Calculated properties

scalar-relativistic r2SCAN predicts that a neutral Na atom interacting with a neutral K atom in vacuum (classical trajectories on the repulsive branch of the lowest potential curve found, K impinging on stationary Na, laboratory impact energy) (remark: not checked against measurements) has a nuclear contribution to the stopping cross section at 270 eV of 370 eV Å², a nuclear contribution to the stopping cross section at 810 eV of 561 eV Å², a nuclear contribution to the stopping cross section at 2701 eV of 859 eV Å² and a nuclear contribution to the stopping cross section at 8102 eV of 1050 eV Å².
HSE06 on r2SCAN geometries predicts that an O atom (bonded to 2 In and 1 Ga; 3.77 Å from the defect) at interstitial H (charge +1; as a hydroxyl; nearest metals Ga at 2.4 Å, Zn at 2.5 Å, In at 2.7 Å, Ga at 2.8 Å and In at 3.1 Å) in amorphous InGaZnO4 (remark: such values missed their lab check; a learned potential made the glass; the sign means little, as η is near 1) has an electric quadrupole coupling constant C_Q of the O-17 nucleus of 4.20 MHz.
harmonic transition-state theory on r2SCAN+rVV10//rev-vdW-DF2 gives the reaction AlCl* + H* → Al* + HCl* on Al-terminated γ-TiAl(110) (remark: the same calculation in rev-vdW-DF2 missed its lab check on barriers; the slab's lower magnetic state isn't used) a log10 of the forward rate constant in site⁻¹ s⁻¹ at 200 °C and unit coverages of -16.7, a log10 of the forward rate constant in site⁻¹ s⁻¹ at 300 °C and unit coverages of -11.4, a log10 of the forward rate constant in site⁻¹ s⁻¹ at 400 °C and unit coverages of -7.7 and a common logarithm of the rate constant of the back reaction in s⁻¹ per site, at 300 °C and unit coverages of 11.3.
HSE06 hybrid DFT predicts that an Au$_\text{i}$ center in 4H-carborundum [P6$_3$mc, #186] (remark: a lower state may be missing; the guest may have taken a host atom's site; a further charge may be stable; this method missed its lab check) has a maximum stable charge state of 2 e.
transition-state theory on r2SCAN+rVV10 gives the reaction [CHO2]* + MoO2Cl2 → Cl* + [CHO2]MoO2Cl at a full inhibitor layer of HCOOH (bound by HCOOH + OH* → CHO2* + H2O; 4.1 per nm²), less one molecule per cell, on amorphous SiO2 with 4.1 OH per nm² (1.45 nm² cell, gas at 10 Pa) (remark: not checked against measurements; one patch of a glass that a learned potential made; the slab has a lower form; with estimated vibrations) a log10 of the net turnover frequency in s⁻¹ at 250 °C, neglecting competing reactions of -6.9, a log10 of the net turnover frequency in s⁻¹ at 400 °C, neglecting competing reactions of -5.6 and a log10 of the net turnover frequency in s⁻¹ at 550 °C, neglecting competing reactions of -4.7.
RPBE + transition-state theory with r2SCAN vibrations predicts that the Si adatom on a ThSi$_2$-type LaSi$_2$(112) surface whose outermost layer is silicon (ideal surface with the energetically preferred termination) (remark: the same calculation in r2SCAN missed its lab check on pure metals' adatoms; a lower path may exist; this ideal face wouldn't be stable in equilibrium) has a log10 D of the defect itself, not weighted by its concentration, in cm²/s at 300 °C along [$\bar{1}$10] of -13.1.
harmonic transition-state theory on r2SCAN+rVV10//rev-vdW-DF2 predicts that the reaction AlBr2I* → AlBrI* + Br* on Al-terminated Al3Ta(110) (remark: the same calculation in rev-vdW-DF2 missed its lab check on barriers) has a base-10 logarithm of the forward reaction rate constant in s⁻¹ at 200 °C of 7.8, a base-10 logarithm of the forward reaction rate constant in s⁻¹ at 300 °C of 8.6, a base-10 logarithm of the forward reaction rate constant in s⁻¹ at 400 °C of 9.2, a common logarithm of the rate constant of the back reaction in s⁻¹ per site, at 300 °C and unit coverages of 11.5 and a log10 of the reactive sticking coefficient at 300 °C of 0.0.
DFT-LDA predicts that a 5-layer stack of MoS2 in AbA CaC BcB CbC BaB stacking (sites lettered from the bottom, anions in capitals) (remark: not checked against measurements; the LDA lacks long-range dispersion) has an interlayer binding energy per interface of 12.65 meV/Å².
DD-PBE0 on HSE06 geometries gives an O$_\text{i}$ center in c-diindium trioxide (charge -1, spin 1/2, about C1 symmetry, nucleus: In with 7 O at 2.18 to 2.43 Å, 2.43 Å from the atom with the most spin) (remark: this charge is never the stable one; the isotropic part lacks core polarization) an isotropic hyperfine coupling constant a$_{iso}$ for ¹¹⁵In of -47.2 MHz and a b(¹¹⁵In) (A∥ = a + 2b) of -0.99 MHz.
CCSD(T)//PBE0-D3(BJ) gives the gas-phase reaction Mo(NMe2)4 + NH3 → Mo(NH2)(NMe2)3 + HNMe2 (remark: not checked against measurements) a molar enthalpy of reaction, Δ_rH_m, at 298 K of 25.8 kJ/mol.
DD-RSH-CAM predicts that a Ge$_\text{P}$ center in ZB indium monophosphide (remark: this method missed its lab check on levels) has a ZPL of the conduction-band-to-defect transition (initial charge state 0) of 0.99 eV, an E$_{rel}$ (e⁻ capture at q = 0) of 0.21 eV, a mean phonon energy of the q → q − 1 electron-capture transition with q = 0 of 25 meV, a lower bound on the Huang–Rhys factor S for electron capture in charge state 0 of 8.6, a classical activation energy for non-radiative electron capture by a centre of charge 0 of 0.70 eV and a PL peak position for radiative electron capture by the 0 charge state of 0.77 eV.
PBE0-D3(BJ)//ωB97X-D3(BJ) gives the gas-phase dissociative ionization e⁻ + ZrEtCl3 → ZrCl3⁺ + C2H5 + 2 e⁻ (remark: not checked against measurements) a thermochemical threshold at 0 K of 10.56 eV.